Computed values

Q: What does MS1 give for MgZnCdGe3As6 (P1) (remark: doubtful: it includes the strain energy of another functional's geometry)?
A: The E_mix (ref. MgZn2Ge3As6 and MgCd2Ge3As6, both C2) is 4.011 meV/atom.